Si₄₀O₄₀N₁₈C₁₀H₁₄ model of amorphous SiOCN with 11 at.% hydrogen, reaction Si-C + HCl → Si-Cl + H-C of one molecule with one Si-C bond, at one 1.98 Å bond picked for a low transition state, with the attacked Si bonded to 3 O and 1 C, and the leaving C to 2 H and 2 Si at angles of 101°, 102° and 140° to the bond, at the transition state by r2SCAN+rVV10 (remark: the glass is a bond-switching model; a higher saddle may lie on the way) -> imaginary wavenumber with the rest of the glass held still 171 cm-1, distance from the attacked Si to the leaving C 3.85 Å, distance from the attacked Si to the molecule's Cl 4.19 Å, distance from the molecule's Cl to the transferred H 3.23 Å, distance from the leaving C to the transferred H 1.09 Å
amorphous GeSe, reaction Ge-Se + H2O → Ge-OH + H-Se of one molecule with one Ge-Se bond, at one 2.52 Å bond picked for a low transition state, with the attacked Ge bonded to 3 Se, and the leaving Se to 2 Ge at an angle of 89° to the bond, at the transition state by r2SCAN+rVV10 (remark: a learned potential made the glass; the attacked bond doesn't fully break; a higher saddle may lie on the way) -> imaginary wavenumber with the rest of the glass held still 187 cm-1, distance from the attacked Ge to the leaving Se 3.26 Å, distance from the attacked Ge to the molecule's O 1.91 Å, distance from the molecule's O to the transferred H 1.55 Å, distance from the leaving Se to the transferred H 1.54 Å